Simulation summary

V4Ga2CN (P-3m1) | DFT-r2SCAN | average imaginary part of the interband relative permittivity (800–2500 nm): 31
Sc4Ru5Al (P4/mmm) | DFT-r2SCAN | average imaginary part of the interband relative permittivity (800–2500 nm): 19
PdPt3 (Cmmm) | DFT-r2SCAN | average imaginary part of the interband relative permittivity (800–2500 nm): 52
Nb2Fe3Ga (P6_3/mmc) | DFT-r2SCAN | average imaginary part of the interband relative permittivity (800–2500 nm): 55